PBEsol run on Au₃NbSe₃Te (space group #160) finished: CBM effective mass = 0.23 m0
PBEsol run on vanadium indium nitride (V₂InN) (space group #194) finished: ΔEf = -0.73 eV/atom
r2SCAN run on magnesium zinc phosphide (Mg₂ZnP₂) (space group #72) finished: mean atomic volume = 18.0 Å3/atom
LDA run on chromium vanadium zinc nitride (CrV₂ZnN) (space group #123), constrained to the CrFe₂ZnN lattice finished: electronic DOS in a window of about ±0.2 eV centered on the Fermi energy = 1.228 states/eV per atom, highest spin magnetic moment among all atomic sites = 0.000 Bohr magnetons
r2SCAN run on Cu5AuSn2 (space group Amm2) finished: mean atomic volume = 15.0 Å3/atom
HSE06 run on magnesium cadmium mercury telluride (MgCd₂Hg₂Te₅) (space group #160) finished: mean atomic volume = 35.0 Å3/atom
PBEsol run on GaAl₄AsSb₄ (space group #44), under 1 GPa finished: calculated smallest valence-to-conduction band gap at the same k-point = 0.592 eV
AM05 run on SrCd2YTe4 (space group P2/m) (remark: doubtful: it includes the strain energy of another functional's geometry) finished: ΔEf = -0.83 eV/atom
LDA run on InSbSSe₂ (space group #156) finished: strong-absorption onset (α = 10 μm⁻¹) = 1.502 eV, reflectance (589 nm) = 43.82 %, real refractive index (589 nm) = 3.953, extinction coefficient κ (λ = 589 nm) = 1.901, real refractive index (193 nm) = 1.178, extinction coefficient κ (λ = 193 nm) = 1.588
PBEsol run on Ba5Bi2O2 (space group P4/mmm) finished: compression modulus = 40 GPa
SevenNet-l3i5 (machine-learned potential) run on lithium cadmium lead oxide (Li₂CdPbO₄) (space group #74), Imma ordering, 62% unlike pairs finished: compression modulus = 94 GPa
HSE06+D3(BJ) run on C₅H₈BrIN₂OTe (space group #2) finished: calculated electronic band gap = 2.87 eV
PBEsol run on Hf4N3 (space group C2/m) finished: electronic DOS in a window of about ±0.2 eV centered on the Fermi energy = 0.337 states/eV per atom, polycrystalline shear modulus in the Voigt-Reuss-Hill approximation = 126.5 GPa, isotropic Young's modulus in the Voigt–Reuss–Hill (VRH) scheme = 321.4 GPa, Poisson's ratio (Hill) = 0.270, isotropic aggregate VP = 5.393 km/s, transverse wave speed cT in a polycrystalline solid = 3.027 km/s
PBEsol run on Ga₄AlAs₃Sb₂ (space group #44) (remark: doubtful: the gap is so narrow that the bands may be inverted) finished: CBM effective mass = 0.02 m0
PBEsol run on Fe2Cu3Ge (space group P63/mmc) finished: mean atomic volume = 12.1 Å3/atom
HSE06 run on cobalt zinc boride (Co₃Zn₂B₂) (space group #65), non-spin-polarized finished: mean atomic volume = 9.6 Å3/atom
r2SCAN run on cesium lanthanum cadmium chloride (CsLaCdCl₆) (space group #149) finished: CBM effective mass = 0.89 m0
PBEsol run on ordered Cs₀.₄Na₀.₆Br (space group #12), constrained to the Rb₂Na₃Br₅ lattice finished: calculated electronic band gap = 4.09 eV
r²SCAN+SOC run on intermetallic W₂MnPtNi₂ (space group #99) (remark: not the ground state) finished: electronic DOS in a window of about ±0.2 eV centered on the Fermi energy = 0.580 states/eV per atom, highest spin magnetic moment among all atomic sites = 3.712 Bohr magnetons, magnitude of the largest atomic orbital magnetic moment = 0.018 Bohr magnetons
RPA@r²SCAN run on Sn2InN (space group R3m) finished: ΔEf = 0.30 eV/atom
HSE06 run on cesium hafnium oxide (Cs₄HfO₄) (space group #12) finished: calculated electronic band gap = 1.97 eV
r²SCAN+SOC run on strontium gold antimonide (Sr₄Au₃Sb) (space group #139), (001) biaxial strain, ε∥ = +2%, ε⊥ = 0 finished: electronic DOS in a window of about ±0.2 eV centered on the Fermi energy = 0.474 states/eV per atom, strain energy = 6.898 meV/atom, average in-plane normal stress (+ tensile, − compressive) = 1.846 GPa
r2SCAN run on MoNi2Ag (space group P4/mmm), on the lattice of MoNi2Zn finished: electronic DOS in a window of about ±0.2 eV centered on the Fermi energy = 0.600 states/eV per atom, mean Fermi speed = 4.832 10⁵ m/s
HSE06+D3(BJ) run on AsS₂ (space group #164) finished: ΔEf = -0.03 eV/atom
r²SCAN-L run on intermetallic HfPd₄Al₃ (space group #166) finished: electronic DOS in a window of about ±0.2 eV centered on the Fermi energy = 0.480 states/eV per atom
r2SCAN run on intermetallic ScHfCoZn (space group #99), FM state (remark: doubtful) finished: magnetic moment = 0.18 μ_B/atom
vdW-DF run on intermetallic MgZr₂ScRu₂ (space group #123) finished: electronic DOS in a window of about ±0.4 eV centered on the Fermi energy = 0.644 states/eV per atom
PBEsol run on HfW2 (space group P63/mmc) finished: compression modulus = 234 GPa
PBEsol run on AcInOSe₂ (space group #129) (remark: without LO-TO splitting) finished: highest optical phonon frequency at Γ = 443 cm^-1
PBEsol run on tin telluride, sheet finished: CBM effective mass = 0.07 m0
HSE03 run on intermetallic ZrTiV₃Pt (space group #160) finished: calculated electronic band gap = 0.00 eV
GLLB-SC run on lead beryllium zinc selenide (PbBeZnSe₃) (space group #156) finished: CBM effective mass = 0.62 m0